Calculated properties

crystal & symmetry & theory & result \\
\hline
PdPt$_{2}$F$_{9}$ (palladium platinum fluoride) & C2 & r²SCAN & average QTAIM atomic volume of Pd 17.7 Å3; average QTAIM atomic volume of Pt 12.8 Å3; average QTAIM atomic volume of F 13.4 Å3 \\
intermetallic Ca$_{2}$Pd$_{2}$Ga & C2/c & r²SCAN & density of electronic states at ε$_{F}$ 0.23 per eV per atom \\
Zr5TiZn3 & P63/mcm & r²SCAN & magnitude of C$_{Q}$(Zn) 2.73 MHz; highest nuclear quadrupole resonance frequency of zinc 0.753 MHz \\
K$_{3}$SbO$_{3}$ & P2$_{1}$3 & r²SCAN & elastic modulus c$_{11}$ 33.8 GPa; elastic modulus c$_{12}$ 17.9 GPa; elastic modulus c$_{44}$ 12.6 GPa \\
Y$_{3}$ScP$_{4}$ (yttrium scandium phosphide) & P2/c & r²SCAN & average net Bader charge per Y atom 1.85 e; average net Bader charge per Sc atom 1.75 e; average net Bader charge per P atom -1.82 e \\
intermetallic Ba$_{3}$Rh$_{2}$Sn$_{4}$ & C2/m & r²SCAN & ħω_p 2.33 eV; RMS Fermi velocity 3.36 ×10⁵ m/s; resistivity–mean free path product (ρλ) 33.3 ×10⁻¹⁶ Ω m²; smallest principal plasma frequency 1.77 eV; ħω_p (max) 2.61 eV; product of bulk resistivity and mean free path (ρ$_{0λ}$) along the optimal axis 27.0 ×10⁻¹⁶ Ω m² \\
intermetallic Ba$_{2}$Zn$_{3}$ & R-3m & r²SCAN & density of electronic states at ε$_{F}$ 0.85 per eV per atom \\
Ti$_{6}$CON & P4$_{2}$nm & r²SCAN & heat of formation -1.41 eV per atom \\